Computed values

a-InGaZnO (In:Ga:Zn = 1:4:1), Ga atom (bonded to 4 O; 3.82 Å from the defect) at interstitial H (charge -1; as H on metal; nearest metals Ga at 1.6 Å, Zn at 1.8 Å, Ga at 2.8 Å, Ga at 2.9 Å and Ga at 3.0 Å) | r²SCAN (remark: not checked against measurements; a learned potential made the glass; usually not the lowest form at this charge; without the cell's charged background, about 0.2 eV higher per unit of positive charge; with the core hole its sign may differ) | initial-state Ga 1s binding-energy shift (relative to its element's mean in the defect-free film) -0.18 eV | initial-state Ga 1s binding-energy shift (relative to the same atom without the defect) -0.47 eV
amorphous Ga-Zn oxide (Ga:Zn = 1:5), Ga atom (bonded to 4 O; 3.80 Å from the defect) at an O vacancy holding one H (charge +1; as H on metal; the missing O was bonded to 1 Ga and 2 Zn; nearest metals Zn at 1.7 Å, Zn at 1.8 Å, Ga at 2.9 Å, Zn at 3.0 Å and Zn at 3.5 Å) | r²SCAN (remark: not checked against measurements; a learned potential made the glass; without the cell's charged background, about 0.2 eV higher per unit of positive charge; with the core hole its sign may differ) | initial-state Ga 1s binding-energy shift (relative to its element's mean in the defect-free film) 0.38 eV | initial-state Ga 1s binding-energy shift (relative to the same atom without the defect) 0.28 eV
a-InGaZnO (In:Ga:Zn = 1:1:2), Ga atom (with a share of the trapped electrons; neighbours O at 1.87, 1.93 and 1.93 Å; nearest metal Zn at 2.58 Å; 1.62 Å from the defect) at an O vacancy (charge 0; the missing O was bonded to 1 Ga and 2 Zn; nearest metals Zn at 1.6 Å, Ga at 1.6 Å, Zn at 2.1 Å, Zn at 3.3 Å and Ga at 3.3 Å) | r²SCAN (remark: not checked against measurements; a learned potential made the glass; includes a lasting rearrangement of the glass; with the core hole its sign may differ) | initial-state Ga 1s binding-energy shift (relative to its element's mean in the defect-free film) 0.12 eV | initial-state Ga 1s binding-energy shift (relative to the same atom without the defect) 0.23 eV
amorphous In-Ga oxide (In:Ga = 1:1), Ga atom (neighbours O at 1.80, 1.82, 1.85 and 1.93 Å; nearest metal In at 3.00 Å; 3.06 Å from the defect) at interstitial H (charge +1; as a hydroxyl; nearest metals In at 2.5 Å, Ga at 2.5 Å, Ga at 2.7 Å, Ga at 3.1 Å and Ga at 3.1 Å) | r²SCAN (remark: not checked against measurements; a learned potential made the glass; includes a lasting rearrangement of the glass; without the cell's charged background, about 0.2 eV higher per unit of positive charge; with the core hole its sign may differ) | initial-state Ga 1s binding-energy shift (relative to its element's mean in the defect-free film) 0.59 eV | initial-state Ga 1s binding-energy shift (relative to the same atom without the defect) 0.31 eV
a-InGaZnO (In:Ga:Zn = 2:1:3), Ga atom (bonded to 4 O; 3.68 Å from the defect) at an O vacancy holding two H (charge +2; as one H on metal and a hydroxyl; the missing O was bonded to 2 In and 2 Zn; nearest metals In at 2.1 Å, In at 2.2 Å, Zn at 2.6 Å, Zn at 3.1 Å and Zn at 3.2 Å) | r²SCAN (remark: not checked against measurements; a learned potential made the glass; without the cell's charged background, about 0.2 eV higher per unit of positive charge; with the core hole its sign may differ) | initial-state Ga 1s binding-energy shift (relative to its element's mean in the defect-free film) -0.09 eV | initial-state Ga 1s binding-energy shift (relative to the same atom without the defect) 0.01 eV
amorphous InGaO_x (In/Ga = 1/2), Ga atom (bonded to 5 O; 3.59 Å from the defect) at an O vacancy holding one H (charge -1; as H on metal; the missing O was bonded to 1 In and 2 Ga; nearest metals Ga at 1.8 Å, In at 2.1 Å, Ga at 2.4 Å, In at 3.0 Å and Ga at 3.6 Å) | r²SCAN (remark: not checked against measurements; a learned potential made the glass; it may ionize in a larger cell; metals trap two of the electrons, and in HSE06 such forms are almost never as stable as charge +1; without the cell's charged background, about 0.2 eV higher per unit of positive charge; with the core hole its sign may differ) | initial-state Ga 1s binding-energy shift (relative to its element's mean in the defect-free film) 0.22 eV | initial-state Ga 1s binding-energy shift (relative to the same atom without the defect) -0.01 eV
amorphous GaZnO_x (Ga/Zn = 1/2), Ga atom (bonded to 4 O; 3.82 Å from the defect) at an O vacancy (charge 0; the missing O was bonded to 1 Ga and 3 Zn; nearest metals Zn at 1.4 Å, Ga at 1.7 Å, Zn at 2.5 Å, Zn at 2.7 Å and Zn at 2.8 Å) | r²SCAN (remark: not checked against measurements; a learned potential made the glass; with the core hole its sign may differ) | initial-state Ga 1s binding-energy shift (relative to its element's mean in the defect-free film) 0.00 eV | initial-state Ga 1s binding-energy shift (relative to the same atom without the defect) 0.01 eV
Ga₂O₃ in the amorphous phase, Ga atom (neighbours O at 1.84, 1.89, 1.91, 1.94 and 2.12 Å; nearest metal Ga at 2.84 Å; 1.95 Å from the defect) at an O vacancy (charge +2; the missing O was bonded to 3 Ga; nearest metals Ga at 1.9 Å, Ga at 1.9 Å, Ga at 2.0 Å, Ga at 3.1 Å and Ga at 3.2 Å) | r²SCAN (remark: not checked against measurements; a learned potential made the glass; without the cell's charged background, about 0.2 eV higher per unit of positive charge; with the core hole its sign may differ) | initial-state Ga 1s binding-energy shift (relative to its element's mean in the defect-free film) 0.35 eV | initial-state Ga 1s binding-energy shift (relative to the same atom without the defect) 0.51 eV
amorphous In-Ga-Zn oxide (In:Ga:Zn = 1:2:1), Ga atom (with a share of the trapped electrons; neighbours O at 1.86, 1.87 and 1.92 Å; nearest metal In at 2.64 Å; 1.7 Å from the defect) at an O vacancy (charge 0; the missing O was bonded to 1 In, 1 Ga and 1 Zn; nearest metals In at 1.3 Å, Ga at 1.7 Å, Zn at 3.2 Å, In at 3.4 Å and Zn at 3.5 Å) | r²SCAN (remark: not checked against measurements; a learned potential made the glass; includes a lasting rearrangement of the glass; with the core hole its sign may differ) | initial-state Ga 1s binding-energy shift (relative to its element's mean in the defect-free film) 0.57 eV | initial-state Ga 1s binding-energy shift (relative to the same atom without the defect) 0.36 eV
amorphous InGaO_x (In/Ga = 2/1), Ga atom (bonded to 5 O; 3.56 Å from the defect) at an O vacancy holding one H (charge +1; as H on metal; the missing O was bonded to 2 In and 1 Ga; nearest metals In at 1.9 Å, Ga at 2.0 Å, In at 2.5 Å, In at 3.4 Å and In at 3.4 Å) | r²SCAN (remark: not checked against measurements; a learned potential made the glass; without the cell's charged background, about 0.2 eV higher per unit of positive charge; with the core hole its sign may differ) | initial-state Ga 1s binding-energy shift (relative to its element's mean in the defect-free film) 0.11 eV | initial-state Ga 1s binding-energy shift (relative to the same atom without the defect) 0.07 eV
amorphous InGaO_x (In/Ga = 1/5), Ga atom (bonded to 5 O; 3.36 Å from the defect) at interstitial H (charge -1; as H on metal; nearest metals Ga at 1.5 Å, Ga at 2.2 Å, Ga at 2.6 Å, Ga at 3.2 Å and Ga at 3.3 Å) | r²SCAN (remark: not checked against measurements; a learned potential made the glass; usually not the lowest form at this charge; without the cell's charged background, about 0.2 eV higher per unit of positive charge; with the core hole its sign may differ) | initial-state Ga 1s binding-energy shift (relative to its element's mean in the defect-free film) -0.16 eV | initial-state Ga 1s binding-energy shift (relative to the same atom without the defect) 0.08 eV
amorphous Ga-Zn oxide (Ga:Zn = 5:1), Ga atom (bonded to 5 O; 3.73 Å from the defect) at interstitial H (charge +1; as a hydroxyl; nearest metals Ga at 2.5 Å, Ga at 2.5 Å, Ga at 2.8 Å, Zn at 3.1 Å and Zn at 3.3 Å) | r²SCAN (remark: not checked against measurements; a learned potential made the glass; without the cell's charged background, about 0.2 eV higher per unit of positive charge; with the core hole its sign may differ) | initial-state Ga 1s binding-energy shift (relative to its element's mean in the defect-free film) 0.21 eV | initial-state Ga 1s binding-energy shift (relative to the same atom without the defect) 0.10 eV
amorphous In-Ga-Zn oxide (In:Ga:Zn = 5:1:6), Ga atom (bonded to 4 O; 3.09 Å from the defect) at interstitial H (charge -1; as H on metal; nearest metals Zn at 1.6 Å, In at 2.6 Å, Zn at 2.7 Å, Ga at 3.1 Å and Zn at 3.1 Å) | r²SCAN (remark: not checked against measurements; a learned potential made the glass; usually not the lowest form at this charge; includes a lasting rearrangement of the glass; without the cell's charged background, about 0.2 eV higher per unit of positive charge; with the core hole its sign may differ) | initial-state Ga 1s binding-energy shift (relative to its element's mean in the defect-free film) 0.27 eV | initial-state Ga 1s binding-energy shift (relative to the same atom without the defect) 0.23 eV
amorphous GaZnO_x (Ga/Zn = 2/1), Ga atom (bonded to 4 O; to 5 O without the defect; 3.10 Å from the defect) at interstitial H (charge +1; as a hydroxyl; nearest metals Ga at 2.4 Å, Zn at 2.5 Å, Zn at 2.6 Å, Ga at 2.7 Å and Ga at 3.0 Å) | r²SCAN (remark: not checked against measurements; a learned potential made the glass; includes a lasting rearrangement of the glass; without the cell's charged background, about 0.2 eV higher per unit of positive charge; with the core hole its sign may differ) | initial-state Ga 1s binding-energy shift (relative to its element's mean in the defect-free film) 0.13 eV | initial-state Ga 1s binding-energy shift (relative to the same atom without the defect) 0.32 eV
a-InGaZnO (In:Ga:Zn = 2:3:1), Ga atom (bonded to 4 O; 3.39 Å from the defect) at interstitial H (charge -1; as H on metal; nearest metals Zn at 1.6 Å, Zn at 1.8 Å, In at 2.6 Å, Ga at 3.1 Å and Ga at 3.4 Å) | r²SCAN (remark: not checked against measurements; a learned potential made the glass; usually not the lowest form at this charge; includes a lasting rearrangement of the glass; without the cell's charged background, about 0.2 eV higher per unit of positive charge; with the core hole its sign may differ) | initial-state Ga 1s binding-energy shift (relative to its element's mean in the defect-free film) 0.05 eV | initial-state Ga 1s binding-energy shift (relative to the same atom without the defect) -0.13 eV
a-InGaZnO (In:Ga:Zn = 10:1:1), Ga atom (bonded to 4 O; 3.20 Å from the defect) at interstitial H (charge -1; as a hydroxyl; nearest metals In at 2.7 Å, In at 2.8 Å, In at 2.8 Å, In at 3.0 Å and In at 3.0 Å) | r²SCAN (remark: not checked against measurements; a learned potential made the glass; metals trap two of the electrons, and in HSE06 such forms are almost never as stable as charge +1; includes a lasting rearrangement of the glass; without the cell's charged background, about 0.2 eV higher per unit of positive charge; with the core hole its sign may differ) | initial-state Ga 1s binding-energy shift (relative to its element's mean in the defect-free film) -0.03 eV | initial-state Ga 1s binding-energy shift (relative to the same atom without the defect) -0.07 eV
a-InGaZnO (In:Ga:Zn = 2:1:1), Ga atom (bonded to 4 O; to 5 O without the defect; 2.21 Å from the defect) at an O vacancy (charge +2; the missing O was bonded to 1 In and 2 Ga; nearest metals Ga at 1.7 Å, Ga at 2.2 Å, In at 2.3 Å, Zn at 3.1 Å and In at 3.3 Å) | r²SCAN (remark: not checked against measurements; a learned potential made the glass; includes a lasting rearrangement of the glass; without the cell's charged background, about 0.2 eV higher per unit of positive charge; with the core hole its sign may differ) | initial-state Ga 1s binding-energy shift (relative to its element's mean in the defect-free film) 0.12 eV | initial-state Ga 1s binding-energy shift (relative to the same atom without the defect) 0.35 eV
amorphous In-Ga-Zn oxide (In:Ga:Zn = 3:1:1), Ga atom (with a share of the trapped electrons; neighbours O at 1.84, 1.87 and 1.88 Å; nearest metal In at 2.60 Å; 2.95 Å from the defect) at an O vacancy holding one H (charge -1; as H on metal; the missing O was bonded to 3 In and 1 Zn; nearest metals In at 2.0 Å, Zn at 2.2 Å, In at 2.3 Å, In at 2.3 Å and Ga at 3.0 Å) | r²SCAN (remark: not checked against measurements; a learned potential made the glass; it may ionize in a larger cell; metals trap two of the electrons, and in HSE06 such forms are almost never as stable as charge +1; includes a lasting rearrangement of the glass; without the cell's charged background, about 0.2 eV higher per unit of positive charge; with the core hole its sign may differ) | initial-state Ga 1s binding-energy shift (relative to its element's mean in the defect-free film) -0.18 eV | initial-state Ga 1s binding-energy shift (relative to the same atom without the defect) -0.34 eV
amorphous In-Ga-Zn oxide (In:Ga:Zn = 1:1:4), Ga atom (bonded to 4 O; 3.86 Å from the defect) (the lower in shift of 2 such) at an O vacancy with one H 3.0 Å away (charge -1; as H on metal; the missing O was bonded to 1 In and 2 Zn; the metals nearest to the vacant site are In at 1.5 Å, Zn at 1.7 Å, Zn at 2.6 Å, Ga at 3.1 Å and Zn at 3.1 Å) | r²SCAN (remark: not checked against measurements; a learned potential made the glass; metals trap two of the electrons, and in HSE06 such forms are almost never as stable as charge +1; without the cell's charged background, about 0.2 eV higher per unit of positive charge; with the core hole its sign may differ) | initial-state Ga 1s binding-energy shift (relative to its element's mean in the defect-free film) -0.20 eV | initial-state Ga 1s binding-energy shift (relative to the same atom without the defect) 0.03 eV
amorphous GaZnO_x (Ga/Zn = 1/1), Ga atom (bonded to 4 O; 3.94 Å from the defect) at an O vacancy (charge 0; the missing O was bonded to 1 Ga and 3 Zn; nearest metals Zn at 1.4 Å, Zn at 1.8 Å, Zn at 2.1 Å, Ga at 2.2 Å and Ga at 3.5 Å) | r²SCAN (remark: not checked against measurements; a learned potential made the glass; with the core hole its sign may differ) | initial-state Ga 1s binding-energy shift (relative to its element's mean in the defect-free film) -0.41 eV | initial-state Ga 1s binding-energy shift (relative to the same atom without the defect) 0.00 eV
amorphous InGaZnO4 (cooled at 3 K/ps), Ga atom (bonded to 5 O; 3.59 Å from the defect) at interstitial H (charge +1; as a hydroxyl; nearest metals In at 2.6 Å, In at 2.6 Å, In at 2.6 Å, Zn at 2.7 Å and Zn at 3.0 Å) | r²SCAN (remark: not checked against measurements; a learned potential made the glass; without the cell's charged background, about 0.2 eV higher per unit of positive charge; with the core hole its sign may differ) | initial-state Ga 1s binding-energy shift (relative to its element's mean in the defect-free film) -0.12 eV | initial-state Ga 1s binding-energy shift (relative to the same atom without the defect) 0.04 eV
amorphous In-Ga-Zn oxide (In:Ga:Zn = 3:2:1), Ga atom (neighbours O at 1.80, 1.81, 1.91 and 2.08 Å; nearest metal Ga at 3.08 Å; 2.22 Å from the defect) at an O vacancy (charge +2; the missing O was bonded to 1 In, 1 Ga and 1 Zn; nearest metals Ga at 2.2 Å, In at 2.5 Å, Zn at 2.6 Å, In at 3.1 Å and Ga at 3.5 Å) | r²SCAN (remark: not checked against measurements; a learned potential made the glass; without the cell's charged background, about 0.2 eV higher per unit of positive charge; with the core hole its sign may differ) | initial-state Ga 1s binding-energy shift (relative to its element's mean in the defect-free film) 0.93 eV | initial-state Ga 1s binding-energy shift (relative to the same atom without the defect) 1.02 eV
a-InGaZnO (In:Ga:Zn = 1:3:6), Ga atom (with a share of the trapped electrons; neighbours O at 1.87, 1.89 and 2.01 Å; nearest metal Zn at 2.66 Å; 1.46 Å from the defect) at an O vacancy with one H 2.3 Å away (charge -1; as H on metal; the missing O was bonded to 1 Ga and 3 Zn; the metals nearest to the vacant site are Ga at 1.5 Å, Zn at 1.7 Å, Zn at 1.7 Å, Zn at 2.6 Å and In at 3.4 Å) | r²SCAN (remark: not checked against measurements; a learned potential made the glass; metals trap two of the electrons, and in HSE06 such forms are almost never as stable as charge +1; without the cell's charged background, about 0.2 eV higher per unit of positive charge; with the core hole its sign may differ) | initial-state Ga 1s binding-energy shift (relative to its element's mean in the defect-free film) 0.05 eV | initial-state Ga 1s binding-energy shift (relative to the same atom without the defect) 0.26 eV
amorphous In-Ga-Zn oxide (In:Ga:Zn = 2:1:2), Ga atom (bonded to 4 O; 3.57 Å from the defect) (the lower in shift of 2 such) at an O vacancy (charge 0; the missing O was bonded to 2 In and 1 Zn; nearest metals In at 1.7 Å, In at 1.9 Å, Zn at 2.0 Å, Zn at 2.9 Å and Ga at 3.6 Å) | r²SCAN (remark: not checked against measurements; a learned potential made the glass; with the core hole its sign may differ) | initial-state Ga 1s binding-energy shift (relative to its element's mean in the defect-free film) 0.21 eV | initial-state Ga 1s binding-energy shift (relative to the same atom without the defect) 0.04 eV